First-principles data

PW6B95-D3(BJ)//ωB97X-D3(BJ) run on intermediate of the gas-phase reaction Ru(C2H5)Cp(CO)2 + Si(OH)(OSiH3)3 → Ru(C2H5)(OH)(CO)2 + Si(OSiH3)3(cyclo[CHCHCHCHCH]), singlet, with both the old and the new bonds; second reactant: a molecular model of a lone silanol; surface modeled: silica (remark: not checked against measurements) finished: H_rel (298 K, separated reactants as zero) = 122.7 kJ/mol